Calculations on PbMnO(BO3) (space group Pnma, orthorhombic) (for T = 600 K) with r2SCAN+U yield a cutoff frequency for 50% of the phonon heat transport of 43 cm⁻¹ and a cutoff frequency for 90% of the phonon heat transport of 282 cm⁻¹.